Calculated properties

formula & space group & case & theory & remark & result \\
\hline
CuGeF$_{6}$ & P$\bar{3}$1c, trigonal & - & DFT (r2SCAN) & - & net magnetic moment μ 0.12 Bohr magnetons per atom \\
C$_{4}$H$_{12}$I$_{4}$N$_{2}$ & P$\bar{1}$, triclinic & pressurized to 8 GPa & DFT (r2SCAN) & without LO-TO splitting & highest Γ-point phonon frequency 3241 1/cm \\
Sn$_{6}$S$_{2}$OTe$_{3}$ & C2/m, monoclinic & - & hybrid DFT (HSE06) & - & computed band-gap energy 0.00 eV \\
RuIr & P$\bar{3}$m1, trigonal & -1% biaxial strain parallel to (0001) & rev-vdW-DF2 & - & computed band-gap energy 0.00 eV \\